Simulation summary

- HfZrO4 in Pc, F on O's site next to Ta on Hf's site, an ordered alloy, in its lowest form at each charge: DD-r²SCAN (remark: not checked against measurements) min eig(P_ij), elastic dipole tensor, q = -2, E_F − E_VBM = 0 (positive for expansion) -5.9 eV, intermediate principal double-force moment of the defect (elastic dipole, positive = expansive), charge -2, Fermi level at the top of the valence band 6.4 eV, highest elastic dipole principal value for the defect with charge -2, Fermi level at the top of the valence band (expansion positive) 16.4 eV
- V2N in P-31m, Ga migration by the vacancy mechanism, on V's site, paired with a vacancy of V: DFT (r2SCAN) (remark: not checked against measurements) E_b(solute–vacancy), with E_b > 0 for attraction 0.48 eV
- clean CoSi2(111) surface with Si–Co–Si trilayer termination, O atom (in O3Ru; bonded to Ru, and to Si and Co of the surface) of reacted RuO4 (split into O3Ru (on Co and Si) and O (on Co and Si)), θ = 0.91 nm⁻²: r²SCAN ΔSCF on r²SCAN+rVV10 geometries (remark: its lab check passed, but had no case like this; other products may be lower) O 1s core-level binding energy relative to E_F (calibrated against one experimental peak) 530.38 eV
- reaction of Al(C2H5)2I with HI to form Al(C2H5)I2 and C2H6 in the gas phase: PW6B95-D3(BJ)//ωB97X-D3(BJ) (remark: the same calculation in ωB97M-V missed its lab check on activation energies) H(TS) − H(separated reactants) at 298 K on the singlet (S = 0) surface -0.4 kJ mol⁻¹
- amorphous ZrF4 model, reaction Zr(OCH3)3* + F* → Zr vacancy + ZrF(OCH3)3(g) at a top Zr atom (originally bonded to 6 F), A = 1.39 nm² per surface cell: ωB97M-V//r²SCAN+rVV10 (remark: not checked against measurements; a state may be metastable; one site of one small amorphous model) E_des of the etch product 3.73 eV
- 4H-SiC in P63mc, vanadium (V, which isn't a vacancy) on Si's site next to interstitial C, 4H polytype, charge 0, spin 1/2, on the quasi-cubic site of Si, about Cs symmetry, nucleus: C with 3 Si at 1.85 to 1.86 Å and 1 V at 1.97 Å, 1.97 Å from the atom with the most spin, mean of 2 alike: hybrid DFT (HSE06) A(¹³C) principal value (smallest in magnitude) -9.46 MHz, intermediate-magnitude principal value of the ¹³C hyperfine tensor -15.1 MHz, largest-magnitude principal component of the carbon-13 HFC tensor -15.4 MHz, core-polarization correction to the ¹³C Fermi-contact hyperfine coupling 1.95 MHz
- a-Si3N4 surface model with 4.3 NH2 sites and 4.3 NH sites per nm², etch step (*N)3Si(NH2) + HF(g) → (*N)3SiF + NH3(g) (HF replacing NH2, with a neighbouring group of the surface as the proton's relay), four-coordinate Si site, Si-N = 1.72/1.75/1.77/1.77 Å in the initial state, 1.72 Å bond dissociates, 1.16 nm² periodic cell: HSE06-D3(BJ)//r²SCAN+rVV10 with a ωB97M-V cluster correction (remark: not checked against measurements; its edge-sharing tetrahedra may be unusually reactive; one patch of a glass that a learned potential made; one site of one small amorphous model; the surface is metastable, as it has a lower form) overall reaction energy (isolated reactants to isolated products) -1.00 eV, final-state energy relative to the separated reactants (products still adsorbed) -1.23 eV, desorption energy of the gas-phase product 0.23 eV
- bilayer of SnSSe (S-Sn-Se from the bottom) midway between AbC AbC and AbC BcA stacking, anion positions in capital letters, lowest atomic plane first: optB86b-vdW (remark: not checked against measurements; sensitive to the choice of valence shells) ΔE relative to AbC AbC stacking 29.81 meV per unit cell, interlayer distance between facing atomic planes 3.132 Å
- isolated Au adatom on single-layer MoSe2, no chemical reaction with the support: r²SCAN+rVV10 (remark: this method missed its lab check) adatom adsorption energy vs. free atom, sign chosen so that positive means bound 1.04 eV
- CH2C(O)CHCCH* → CH2C(O)CHCC* + H* on the Al-terminated NiAl(100) surface: RPBE//rev-vdW-DF2 (remark: not checked against measurements) energy of reaction with all species adsorbed separately 0.48 eV
- adsorbed SiH2I on the Si-terminated (111) surface of C54-phase TiSi2 at a preadsorbed Si coverage of 8.8 atoms nm⁻², lateral cell area: 1.36 nm²: rev-vdW-DF2 (remark: this method missed its lab check on clean surfaces) ΔE_form with SiH4, HI and H2 gases as the energy reference -1.42 eV, weakening of adsorption relative to the clean surface (positive if weaker) 0.07 eV
- amorphous Ta2O5 with 4.7 OH per nm², reaction O-AlMe(OiPr)* + H2O → O-Al(OH)(OiPr)* + CH4 (co-reactant's ligand exchange; following O-H* + AlMe2(OiPr) → O-AlMe(OiPr)* + CH4; the grafted Al is bonded to one O and one OH of the surface), 1.27 nm² cell: transition-state theory on r²SCAN+rVV10 (remark: this method missed its lab check on barriers; one patch of a glass that a learned potential made) log10 of the rate in s⁻¹ per unoccupied site for gas-phase reactant at 1 Torr crossing the barrier at 100 °C -0.1, log10 of the rate in s⁻¹ per unoccupied site for gas-phase reactant at 1 Torr crossing the barrier at 200 °C 0.3, log10 of the rate in s⁻¹ per unoccupied site for gas-phase reactant at 1 Torr crossing the barrier at 300 °C 0.6, log10 of the rate in s⁻¹ per unoccupied site for gas-phase reactant at 1 Torr crossing the barrier at 400 °C 0.8, base-10 logarithm of the rate constant (s⁻¹) at 100 °C, with the adsorbed state as the initial state 1.4, base-10 logarithm of the rate constant (s⁻¹) at 200 °C, with the adsorbed state as the initial state 3.8
- regular C-C bond with added S near the interface of SiO2 on the polar faces of 4H-SiC (model 4), 1.1 Å inside 4H-SiC from interface 1, SiO2/4H-SiC on the (0001) Si face: HISS (remark: one site in one model; the defect moves or rebonds away from this site; not checked against measurements) E_b(S) at constant q = +2 (vs. free S atom, E_b > 0 means bound) 1.64 eV, E_b(S) at constant q = +1 (vs. free S atom, E_b > 0 means bound) 2.46 eV, E_b(S) at constant q = 0 (vs. free S atom, E_b > 0 means bound) 1.39 eV, binding energy of S relative to the gas-phase atom (Fermi energy at the valence-band maximum of 4H-SiC, positive if favourable) 1.64 eV, S binding energy relative to the gas-phase atom (positive when bound, E_F midway between the VBM and CBM of 4H-SiC) 1.39 eV, binding energy with respect to free atomic sulfur for a Fermi level at the 4H-SiC conduction-band edge (positive means favourable) 1.39 eV
- amorphous oxide of In and Zn in the atomic ratio 1:5, O atom (neighbours Zn at 1.91 Å (which has 4 O), Zn at 1.99 Å (5 O), In at 2.16 Å (6 O), In at 2.28 Å (5 O)), quenched, defect-free, sample ID 5, 1 eV broadening applied, energy calibrant: measured ZnO peak: LAK with a full core hole on r²SCAN geometries (remark: not checked against measurements; a learned potential made the glass) O K-edge absorption cross section at the 1st of 3 peaks 1.03 Mb, maximum cross-section σ_max of O K-edge absorption peak 2 of 3 0.62 Mb, O K-edge NEXAFS cross section at the 3rd of 3 maxima 0.47 Mb
- zincblende CdTe, (P_Te + P_Te) complex, charge +2, C1 symmetry, local vibrational mode: the 2nd highest of 7 found about its light atoms, mainly a stretch of Cd-P: RPBE at r²SCAN's lattice vibrational wavenumber in the harmonic approximation using a cell with 64 sites and a single k point 323 cm⁻¹
- reaction of adsorbed Al(CH3)2 with adsorbed RhCl(CO)2 to form adsorbed Al(CH3)2Cl and Rh(CO)2 on Rh(111): harmonic transition-state theory on RPBE//rev-vdW-DF2 (remark: a ligand is bound by another atom than usual) base-10 logarithm of the per-site reverse rate constant in s⁻¹ at 300 °C and unit coverages 12.4